First-principles data

formula  symmetry  system  method  result  experimental value
LiGeSi2As3  P63/m  -  r2SCAN+rVV10  ρ 3.49 g/cm^3; energy relative to the most stable decomposition products 33 meV per atom; cohesive energy of the solid 3.71 eV atom⁻¹  -
PbBi2O4  R-3m  -  optB86b-vdW  ρ 8.32 g/cm^3; energy relative to the most stable decomposition products 113 meV per atom  -
Cs2MgSnSe2S2  P21212  -  DFT-PBEsol  ρ 4.32 g/cm^3; energy relative to the most stable decomposition products 62 meV per atom  -
Ti2HgC  P-3m1  -  DFT-r2SCAN  ρ 8.53 g/cm^3; energy relative to the most stable decomposition products 62 meV per atom; cohesive energy of the solid 4.98 eV atom⁻¹; electronic density of states at the Fermi level N(E_F) 0.43 per eV per atom  -
KTlGa2S4  C2/c  -  r2SCAN+rVV10  ρ 4.33 g/cm^3; energy relative to the most stable decomposition products -3 meV per atom; cohesive energy of the solid 3.72 eV atom⁻¹  -
BaLa3SbTe3  P4/mmm  -  r2SCAN+rVV10  ρ 6.11 g/cm^3; energy relative to the most stable decomposition products 45 meV per atom; cohesive energy of the solid 4.96 eV atom⁻¹; electronic density of states at the Fermi level N(E_F) 0.40 per eV per atom  -
W4Sb(N2)(N3)23  P1  no spin  HSE06+D3  ρ 2.71 g/cm^3  -
Hf3SiB4  Pmmm  -  DFT-r2SCAN  ρ 10.86 g/cm^3; energy relative to the most stable decomposition products 237 meV per atom; cohesive energy of the solid 6.84 eV atom⁻¹; electronic density of states at the Fermi level N(E_F) 0.37 per eV per atom  -
SrSn2TeSe2  P-3m1  -  r2SCAN+rVV10  ρ 5.63 g/cm^3; cohesive energy of the solid 3.79 eV atom⁻¹  -
LaDyO2Cl2  Pmma  -  r2SCAN+rVV10  ρ 6.23 g/cm^3; energy relative to the most stable decomposition products 14 meV per atom  -
NaMo2(PO4)3  C2  -  r2SCAN+U  ρ 3.44 g/cm^3; energy relative to the most stable decomposition products -5 meV per atom  -
LiNd5S8  I-4  -  DFT-r2SCAN  ρ 5.21 g/cm^3; energy relative to the most stable decomposition products 13 meV per atom  -
Tb6ScMg22  Fm-3m  -  DFT-r2SCAN  ρ 3.51 g/cm^3; electronic density of states at the Fermi level N(E_F) 0.683 per eV per atom  -
Pt3Ge  Cmcm  -  DFT-r2SCAN  ρ 16.80 g/cm^3; energy relative to the most stable decomposition products 6 meV per atom; cohesive energy of the solid 5.54 eV atom⁻¹; electronic density of states at the Fermi level N(E_F) 0.39 per eV per atom  -
AgNi2CoO6  C2/m  -  r2SCAN+U+rVV10  ρ 5.70 g/cm^3; energy relative to the most stable decomposition products 84 meV per atom  -
LaBi3O9  P-31m  -  r2SCAN+rVV10  ρ 7.53 g/cm^3; energy relative to the most stable decomposition products 174 meV per atom; cohesive energy of the solid 4.29 eV atom⁻¹  -
Sb4Te  P-3m1  -  r2SCAN+D4  ρ 6.32 g/cm^3; energy relative to the most stable decomposition products 45 meV per atom; electronic density of states at the Fermi level N(E_F) 0.30 per eV per atom  -
BiRuO4  P21/c  -  DFT-r2SCAN  ρ 8.21 g/cm^3; energy relative to the most stable decomposition products -19 meV per atom; cohesive energy of the solid 4.52 eV atom⁻¹  -
Nb3OsO  Im-3  -  DFT-r2SCAN  ρ 10.89 g/cm^3; energy relative to the most stable decomposition products 270 meV per atom; cohesive energy of the solid 6.81 eV atom⁻¹; electronic density of states at the Fermi level N(E_F) 0.65 per eV per atom  -
PbCdTeO6  P-31c  -  DFT-r2SCAN  ρ 7.48 g/cm^3; cohesive energy of the solid 3.69 eV atom⁻¹  -
LaNi2Al3  P6/mmm  -  DFT-r2SCAN  ρ 5.55 g/cm^3; energy relative to the most stable decomposition products 61 meV per atom; cohesive energy of the solid 4.60 eV atom⁻¹; electronic density of states at the Fermi level N(E_F) 0.60 per eV per atom  -
Chevrel-phase KMo6S8  -  -  DFT-r2SCAN  ρ 4.89 g/cm^3; energy relative to the most stable decomposition products 29 meV per atom; cohesive energy of the solid 4.79 eV atom⁻¹; electronic density of states at the Fermi level N(E_F) 0.52 per eV per atom  -
LuAg4Sc3S8  P3m1  -  DFT-r2SCAN  ρ 4.86 g/cm^3; energy relative to the most stable decomposition products 8 meV per atom; cohesive energy of the solid 4.65 eV atom⁻¹  -
TiPd2CuIn2  P-3m1  -  DFT-HSE06  ρ 9.22 g/cm^3; energy relative to the most stable decomposition products 33 meV per atom  -
PbCdI4  Pnma  -  r2SCAN+rVV10  ρ 5.43 g/cm^3; energy relative to the most stable decomposition products 44 meV per atom; cohesive energy of the solid 2.38 eV atom⁻¹  -
Zn2NiAl2F14  P-3  -  r2SCAN+rVV10  ρ 3.62 g/cm^3; energy relative to the most stable decomposition products 116 meV per atom; cohesive energy of the solid 4.30 eV atom⁻¹  -
BaHf6Ta2Sb4S24  P1  -  DFT-r2SCAN  ρ 4.94 g/cm^3; energy relative to the most stable decomposition products 28 meV per atom; cohesive energy of the solid 4.99 eV atom⁻¹  -
GeS2  Ibam  -  r2SCAN+rVV10  ρ 2.94 g/cm^3; energy relative to the most stable decomposition products 39 meV per atom; cohesive energy of the solid 3.77 eV atom⁻¹  GeS2 (orthorhombic, Fdd2): density = 2.94 g/cm³ (287 K); GeS2 (phase not stated): cohesive energy = 3.63 eV per atom (heats of formation)
CuAsSe  Pbcn  -  r2SCAN+rVV10  ρ 5.71 g/cm^3; energy relative to the most stable decomposition products -26 meV per atom; cohesive energy of the solid 3.45 eV atom⁻¹  density = 5.5 g/cm³ (single crystal, measured density)
Ti6NiCd2  I4/mmm  -  DFT-r2SCAN  ρ 6.19 g/cm^3; cohesive energy of the solid 3.98 eV atom⁻¹; electronic density of states at the Fermi level N(E_F) 0.677 per eV per atom  -
Hf6Pd16Al7  Fm-3m  -  DFT (LDA)  ρ 11.13 g/cm^3; energy relative to the most stable decomposition products 10 meV per atom; electronic density of states at the Fermi level N(E_F) 0.48 per eV per atom  -
SrLa3AlN3  I4mm  -  DFT-r2SCAN  ρ 5.60 g/cm^3; cohesive energy of the solid 5.11 eV atom⁻¹; electronic density of states at the Fermi level N(E_F) 0.287 per eV per atom  -